According to ωB97M-V without VV10//ωB97X-D3(BJ), gaseous InCl(NMe2) (name: chloro(dimethylamido)indium) has a dipole moment of 5.45 D.
At the rev-vdW-DF2 level, gaseous Sr(C9H10BN6)2 (C9H10BN6 has SMILES c1cnn([BH-](n2cccn2)n2cccn2)c1) (from the crystal with space group P21/c, 4 formula units per primitive cell) shows a dipole moment of 0.01 D and a mean Sr-N bond length of 2.615 Å.
According to ωB97X-D3(BJ), gaseous W(OB(OSiH3)2)Cl4 has a dipole moment of 3.14 D.
According to ωB97X-D3(BJ), gaseous Hf(NHSiH2NHSiH2Cl)Cl3 has a dipole moment of 3.48 D.
According to PBE0-D3(BJ), gaseous Mg(acac)2 (acac: acetylacetonato) has a dipole moment of 0.00 D, a HOMO energy of -6.64 eV, a calculated HOMO-LUMO gap of 5.39 eV, a zero-point energy of 594.4 kJ/mol, a standard entropy at 298 K of 547 J/(mol K) and a harmonic wavenumber of the strongest infrared band of 1651 cm-1.
According to ωB97M-V without VV10//ωB97X-D3(BJ), gaseous MoFCl5 (name: pentachlorofluoromolybdenum) has a dipole moment of 0.87 D.
At the rev-vdW-DF2 level, gaseous C10H36N10Si2 (SMILES CN(C)N[SiH](NN(C)C)N(N(C)C)[SiH](NN(C)C)NN(C)C) (from the crystal with space group P-1, 4 formula units per primitive cell) shows a dipole moment of 1.45 D and a mean Si-N bond length of 1.732 Å.
At the PBE0-D3(BJ) level, gaseous WCl5(OH) shows a dipole moment of 1.90 D, a HOMO energy of -8.92 eV, a calculated HOMO-LUMO gap of 3.94 eV, a zero-point energy of 52.9 kJ/mol, a standard entropy at 298 K of 439 J/(mol K) and a harmonic wavenumber of the strongest infrared band of 583 cm-1.
According to ωB97M-V without VV10//ωB97X-D3(BJ), gaseous GaFBr2 (name: dibromofluorogallium) has a dipole moment of 1.24 D.
At the ωB97M-V without VV10//ωB97X-D3(BJ) level, gaseous CoH2F (name: fluorodihydridocobalt) (remark: a ground state's spin is unsure; a species has a lower, rearranged form) shows a dipole moment of 3.54 D.
At the ωB97M-V without VV10//ωB97X-D3(BJ) level, gaseous AlF3(SMe2) (name: (dimethyl sulfide)trifluoroaluminium) shows a dipole moment of 6.00 D.
At the ωB97M-V without VV10//ωB97X-D3(BJ) level, gaseous SiPh(OMe)2 (name: dimethoxo(phenyl)silicon) shows a dipole moment of 1.48 D.
According to scalar-relativistic r2SCAN, an isolated Ru⁰–Hg⁰ atom pair (lowest state found, a positive value means Hg is the positive end of the dipole) has a dipole moment (0.4 Å apart) of 0.27 D, a dipole moment (0.45 Å apart) of -2.03 D, a dipole moment (0.5 Å apart) of -5.12 D, a dipole moment (0.6 Å apart) of -5.49 D, a dipole moment (0.7 Å apart) of -4.44 D and a dipole moment (0.8 Å apart) of -4.25 D.
According to scalar-relativistic r2SCAN, an isolated Ni⁰–Pd⁰ atom pair (lowest state found, a positive value means Pd is the positive end of the dipole) has a dipole moment (0.7 Å apart) of 2.77 D, a dipole moment (0.8 Å apart) of 2.66 D, a dipole moment (0.9 Å apart) of 2.59 D, a dipole moment (1 Å apart) of 2.46 D, a dipole moment (1.1 Å apart) of 1.96 D and a dipole moment (1.2 Å apart) of 1.68 D.
According to ωB97M-V without VV10//ωB97X-D3(BJ), gaseous MnOBr (name: bromooxomanganese) (remark: spin-contaminated) has a dipole moment of 0.16 D.
According to scalar-relativistic r2SCAN, an isolated B⁰–Pb⁰ atom pair (lowest state found, a positive value means Pb is the positive end of the dipole) has a dipole moment (1.1 Å apart) of 1.24 D, a dipole moment (1.2 Å apart) of 1.41 D, a dipole moment (1.3 Å apart) of 1.46 D, a dipole moment (1.4 Å apart) of 1.43 D, a dipole moment (1.5 Å apart) of 1.39 D and a dipole moment (1.6 Å apart) of 1.37 D.
According to scalar-relativistic r2SCAN, an isolated B⁰–Te⁰ atom pair (lowest state found, a positive value means Te is the positive end of the dipole) has a dipole moment (0.45 Å apart) of 3.65 D, a dipole moment (0.5 Å apart) of 3.49 D, a dipole moment (0.6 Å apart) of 3.54 D, a dipole moment (0.7 Å apart) of -1.07 D, a dipole moment (0.8 Å apart) of -0.92 D and a dipole moment (0.9 Å apart) of 0.38 D.
According to ωB97X-D3(BJ), gaseous NH3 has a dipole moment of 1.70 D.
According to ωB97M-V without VV10//ωB97X-D3(BJ), gaseous IrOBr (name: bromooxoiridium) has a dipole moment of 1.25 D.
According to PBE0-D3(BJ), gaseous Ti(MeCp)(NMe2)3 has a dipole moment of 0.33 D, a HOMO energy of -5.58 eV, a calculated HOMO-LUMO gap of 4.88 eV, a zero-point energy of 939.7 kJ/mol, a standard entropy at 298 K of 618 J/(mol K) and a harmonic wavenumber of the strongest infrared band of 2961 cm-1.
According to PBE0-D3(BJ), gaseous Ti(NMe2)3(OPh) has a dipole moment of 2.09 D, a HOMO energy of -6.01 eV, a calculated HOMO-LUMO gap of 5.34 eV, a zero-point energy of 892.0 kJ/mol, a standard entropy at 298 K of 646 J/(mol K) and a harmonic wavenumber of the strongest infrared band of 2976 cm-1.
At the ωB97X-D3(BJ) level, gaseous Mo(HCOO)(OH)Br2 shows a dipole moment of 4.07 D.
According to ωB97M-V without VV10//ωB97X-D3(BJ), gaseous MoO2HCl (name: chlorohydridodioxomolybdenum) has a dipole moment of 1.48 D.
According to ωB97M-V without VV10//ωB97X-D3(BJ), gaseous MnBr (name: manganese monobromide) has a dipole moment of 2.95 D.
At the ωB97M-V without VV10//ωB97X-D3(BJ) level, gaseous Rh(cod) (name: (1,5-cyclooctadiene)rhodium) shows a dipole moment of 0.54 D.
According to PBE0-D3(BJ), gaseous PtI3 has a dipole moment of 0.51 D, a HOMO energy of -7.13 eV, a calculated HOMO-LUMO gap of 1.98 eV, a zero-point energy of 4.4 kJ/mol, a standard entropy at 298 K of 403 J/(mol K) and a harmonic wavenumber of the strongest infrared band of 233 cm-1.
According to scalar-relativistic r2SCAN, an isolated I⁰–Ba⁰ atom pair (lowest state found, a positive value means Ba is the positive end of the dipole) has a dipole moment (1.4 Å apart) of 0.41 D, a dipole moment (1.5 Å apart) of 0.75 D, a dipole moment (1.6 Å apart) of 0.86 D, a dipole moment (1.8 Å apart) of 0.94 D, a dipole moment (2 Å apart) of 2.17 D and a dipole moment (2.2 Å apart) of 2.89 D.
According to ωB97M-V without VV10//ωB97X-D3(BJ), gaseous TiCl3(acac) (name: (acetylacetonato)trichlorotitanium) has a dipole moment of 7.56 D.
At the PBE0-D3(BJ) level, gaseous [Hf(SH)4]2 shows a dipole moment of 2.33 D, a HOMO energy of -7.50 eV, a calculated HOMO-LUMO gap of 4.67 eV, a zero-point energy of 195.5 kJ/mol, a standard entropy at 298 K of 656 J/(mol K) and a harmonic wavenumber of the strongest infrared band of 326 cm-1.
According to PBE0-D3(BJ), gaseous As(SiMe3)3 has a dipole moment of 1.22 D, a HOMO energy of -6.18 eV, a calculated HOMO-LUMO gap of 5.85 eV, a zero-point energy of 883.3 kJ/mol, a standard entropy at 298 K of 673 J/(mol K) and a harmonic wavenumber of the strongest infrared band of 858 cm-1.
According to ωB97X-D3(BJ), gaseous Mo(SiCl2F)F4 has a dipole moment of 0.65 D.
At the PBE0-D3(BJ) level, gaseous Cu(hfac)2(NCMe) (NCMe: acetonitrile, hfac: hexafluoroacetylacetonato) shows a dipole moment of 4.73 D, a HOMO energy of -7.76 eV, a calculated HOMO-LUMO gap of 4.74 eV, a zero-point energy of 477.3 kJ/mol, a standard entropy at 298 K of 825 J/(mol K) and a harmonic wavenumber of the strongest infrared band of 1241 cm-1.